First-principles data

Q: What does LDA give for potassium tantalum iodide (K₂TaI₆) in Fm-3m, #225?
A: The formation energy from the elements is -1.19 eV atom⁻¹.

Q: What does PBEsol give for hafnium tungsten carbide (Hf₂W₂C₃) in C2/m, #12?
A: The D(E) averaged from about 0.2 eV below to about 0.2 eV above E_F is 0.403 states/eV per atom.

Q: What does PBEsol give for AgBC₄PN₃ in R3m, #160 (uniaxial strain ∥ [11-20]: +1.2%) (remark: doubtful)?
A: The electron band mass is 3.17 mₑ.

Q: What does LAK give for yttrium scandium gallium nitride (YScGaN₃) in Imm2, #44?
A: The directional harmonic mean hole mass ⟨1/m_h*⟩⁻¹ is 0.533 mₑ.

Q: What does PBEsol+DMFT give for Ta2Ir5Fe in Amm2?
A: The maximum PM-phase persistent d-shell moment is 0.785 Bohr magnetons, the max. instantaneous d moment is 1.927 Bohr magnetons and the mass enhancement m*/m is 1.412.

Task: estimate the HISS result for strontium iron rhodium arsenide (SrFeRhAs₂) in C2, #5 (remark: doubtful: it includes the strain energy of another functional's geometry).
Answer: energy relative to the ordered I-4m2 structure -21.88 meV atom⁻¹

Task: estimate the MEAM (force field) result for D03-ordered AlFe₃ (uniaxial strain ∥ [111]: -3.6%).
Answer: average volume per atom 11.7 Å3/atom

Task: estimate the mBJ result for Na₄ZnMgSi₂Se₈ in Amm2, #38 (P = 2 GPa).
Answer: electron band mass 0.37 mₑ

Task: estimate the TASK result for CH₄N₂O in Pnma, #62.
Answer: calculated energy band gap 6.84 eV

Task: estimate the HSE06 result for sodium selenide (Na₂Se₅) in C2/m, #12.
Answer: photon energy at which the absorption coefficient reaches 10 μm⁻¹ 2.012 eV, R(589 nm) 34.98 %, real part of the complex refractive index at 589 nm 3.798, extinction coefficient k at 589 nm 0.586, real part of the complex refractive index at 193 nm 1.466 and extinction coefficient k at 193 nm 1.488

Task: estimate the LDA (VWN) result for tungsten tin platinum sulfide (WSn₂PtS₈) in P2/m, #10.
Answer: D(E) averaged from about 0.4 eV below to about 0.4 eV above E_F 0.245 states/eV per atom

Q: What does PET-MAD-S 1.6 (machine-learned potential) give for In4GeSb2Se in I-42m (remark: without LO-TO splitting)?
A: The highest-frequency Γ mode without LO–TO splitting is 222 1/cm.